compound; case; theory; remark; result
the gas-phase reaction Zr(nPr)4 → ZrH(nPr)3 + propene; -; PBE0-D3(BJ)//ωB97M-V; "not checked against measurements; the saddle lies below the separated products"; activation enthalpy at 298 K (one step) 93.9 kJ/mol
gas-phase reaction Ir(hfac)(CO)2 + H2 → IrH(CO)2 + Hhfac; hfac: hexafluoroacetylacetonato; PBE0-D3(BJ); not checked against measurements; "reaction enthalpy at 298 K 178.6 kJ/mol; reaction entropy at 298 K and 1 bar 93 J/(mol K)"